Simulation summary

[MACE-MPA-0 (machine-learned potential)] V2TaNbS8 (Immm) (remark: doubtful: the cell and its end members may not have kept one structure): energy of mixing from VNbS4 and VTaS4 in the Cmmm structure = -1.335 meV/atom